Simulation summary

r2SCAN+rVV10 gives TiSnSe3 in P21/m a L* value of 65, a CIELAB red-green coordinate a* of 0.00, a b* coordinate in CIELAB colour space of -5 and a CIELAB chroma of 5.
DFT-r2SCAN gives Ca₃Zn₂Sn₇ in #10 a L* value of 83, a CIELAB red-green coordinate a* of 3, a b* coordinate in CIELAB colour space of 2 and a CIELAB chroma of 4.
DFT-r2SCAN gives γ2-AuZn₃ a L* value of 86, a CIELAB red-green coordinate a* of -1, a b* coordinate in CIELAB colour space of -3 and a CIELAB chroma of 3.
DFT-r2SCAN gives Sc₂AuAl in #38 a L* value of 76, a CIELAB red-green coordinate a* of -2, a b* coordinate in CIELAB colour space of 9 and a CIELAB chroma of 9.
DFT-r2SCAN predicts that skutterudite LaOs₄Sb₁₂ has a L* value of 76, a CIELAB red-green coordinate a* of 1, a b* coordinate in CIELAB colour space of -3 and a CIELAB chroma of 3.
DFT-r2SCAN predicts that SrCaLa₂Pt in #123 has a L* value of 79, a CIELAB red-green coordinate a* of 3, a b* coordinate in CIELAB colour space of 9 and a CIELAB chroma of 9.
DFT-r2SCAN predicts that MgZn₄Ga in #216 has a L* value of 94, a CIELAB red-green coordinate a* of 1, a b* coordinate in CIELAB colour space of 1 and a CIELAB chroma of 1.
DFT-r2SCAN gives TiFe₃ in #63 a L* value of 77, a CIELAB red-green coordinate a* of 2, a b* coordinate in CIELAB colour space of 0.00 and a CIELAB chroma of 2.
DFT-r2SCAN gives Sc₅MgNi₄ in #123 a L* value of 70, a CIELAB red-green coordinate a* of 2, a b* coordinate in CIELAB colour space of 3 and a CIELAB chroma of 4.
DFT-r2SCAN predicts that V₃Mo₃B₄ in #38 has a L* value of 79, a CIELAB red-green coordinate a* of 2, a b* coordinate in CIELAB colour space of 5 and a CIELAB chroma of 5.
DFT-r2SCAN gives CaLaAuSn in #216 a L* value of 79, a CIELAB red-green coordinate a* of -4, a b* coordinate in CIELAB colour space of -4 and a CIELAB chroma of 5.
r2SCAN+rVV10 gives AgAu₂Te₄ in #88 a L* value of 78, a CIELAB red-green coordinate a* of -4, a b* coordinate in CIELAB colour space of 7 and a CIELAB chroma of 8.
DFT-r2SCAN predicts that Ba₂Mg₄ZnIn₃ in #115 has a L* value of 75, a CIELAB red-green coordinate a* of 4, a b* coordinate in CIELAB colour space of -4 and a CIELAB chroma of 5.
DFT-r2SCAN predicts that MgHf3Ni8 in R3m has a L* value of 83, a CIELAB red-green coordinate a* of 1, a b* coordinate in CIELAB colour space of 5 and a CIELAB chroma of 5.
DFT-r2SCAN predicts that LaPtGeO in #129 has a L* value of 66, a CIELAB red-green coordinate a* of -8, a b* coordinate in CIELAB colour space of -3 and a CIELAB chroma of 8.
DFT-r2SCAN predicts that CoAl6Si2 in P-62m has a L* value of 84, a CIELAB red-green coordinate a* of 0.00, a b* coordinate in CIELAB colour space of -3 and a CIELAB chroma of 3.
DFT-r2SCAN predicts that Ca7Pd2Au2 in Imm2 has a L* value of 85, a CIELAB red-green coordinate a* of -2, a b* coordinate in CIELAB colour space of 16 and a CIELAB chroma of 16.
r2SCAN+rVV10 gives HfZrBiSb in #187 a L* value of 73, a CIELAB red-green coordinate a* of 3, a b* coordinate in CIELAB colour space of 0.00 and a CIELAB chroma of 3.
DFT-r2SCAN gives Y₂Mg₃Zn₃ in #160 a L* value of 77, a CIELAB red-green coordinate a* of -3, a b* coordinate in CIELAB colour space of -7 and a CIELAB chroma of 7.
DFT-r2SCAN predicts that Hf₃Fe₂Ru in #123 has a L* value of 75, a CIELAB red-green coordinate a* of 2, a b* coordinate in CIELAB colour space of -2 and a CIELAB chroma of 3.
DFT-r2SCAN predicts that SrCaPdPt in Amm2 has a L* value of 73, a CIELAB red-green coordinate a* of 1, a b* coordinate in CIELAB colour space of -1 and a CIELAB chroma of 2.
DFT-r2SCAN predicts that La2Ni3AgAs4 in P-4m2 has a L* value of 74, a CIELAB red-green coordinate a* of -3, a b* coordinate in CIELAB colour space of 4 and a CIELAB chroma of 5.
r2SCAN+rVV10 gives BaLaRh in #166 a L* value of 72, a CIELAB red-green coordinate a* of 1, a b* coordinate in CIELAB colour space of -3 and a CIELAB chroma of 4.
DFT-r2SCAN gives ScPd₂Al₄ in #62 a L* value of 77, a CIELAB red-green coordinate a* of 2, a b* coordinate in CIELAB colour space of 0.00 and a CIELAB chroma of 2.
DFT-r2SCAN predicts that Hf₈ON₂ in #12 has a L* value of 74, a CIELAB red-green coordinate a* of 0.00, a b* coordinate in CIELAB colour space of 2 and a CIELAB chroma of 2.
DFT-r2SCAN predicts that CaY₂Ag₃ in #164 has a L* value of 71, a CIELAB red-green coordinate a* of -4, a b* coordinate in CIELAB colour space of 4 and a CIELAB chroma of 6.
DFT-r2SCAN predicts that SrIrO₃ in #15 has a L* value of 40, a CIELAB red-green coordinate a* of 5, a b* coordinate in CIELAB colour space of -8 and a CIELAB chroma of 10.
DFT-r2SCAN gives Sr₂MgIr₃Ga₄ in #115 a L* value of 80, a CIELAB red-green coordinate a* of 2, a b* coordinate in CIELAB colour space of 1 and a CIELAB chroma of 2.
r2SCAN+rVV10 gives Ca₆AuBi₅ in #65 a L* value of 78, a CIELAB red-green coordinate a* of -4, a b* coordinate in CIELAB colour space of 16 and a CIELAB chroma of 16.
DFT-r2SCAN predicts that TiNbMoPd in #99 has a L* value of 83, a CIELAB red-green coordinate a* of -3, a b* coordinate in CIELAB colour space of 2 and a CIELAB chroma of 4.
DFT-r2SCAN gives Ca₂Cu₃P₄ in #72 a L* value of 68, a CIELAB red-green coordinate a* of -2, a b* coordinate in CIELAB colour space of 0.00 and a CIELAB chroma of 2.
DFT-r2SCAN gives Zr₂CdIn in #65 a L* value of 73, a CIELAB red-green coordinate a* of 0.00, a b* coordinate in CIELAB colour space of 1 and a CIELAB chroma of 1.